First-principles data

Task: estimate the HSE06 result for a Ti interstitial (Ti_i) in hexagonal GaN (charge +2, spin 1, about C3v symmetry, nucleus: Ga with 4 N at 1.94 to 1.98 Å, 3.79 Å from the atom with the most spin, mean of 3 alike) (remark: the isotropic part lacks core polarization).
Answer: Fermi contact term for ⁶⁹Ga 8.29 MHz and axial hyperfine coupling constant b of ⁶⁹Ga (with A∥ = a + 2b) 0.45 MHz

Task: estimate the DD-PBE0 on HSE06 geometries result for a vacancy of Ga in β-Ga2O3 (C2/m) (charge 0, spin 1/2, on the Ga site with 4 O at a mean 1.84 Å, about C1 symmetry, nucleus: Ga with 5 O at 1.88 to 2.10 Å, 3.79 Å from the atom with the most spin) (remark: this charge is never the stable one; the isotropic part lacks core polarization).
Answer: Fermi contact term for ⁶⁹Ga -7.46 MHz and axial hyperfine coupling constant b of ⁶⁹Ga (with A∥ = a + 2b) 0.72 MHz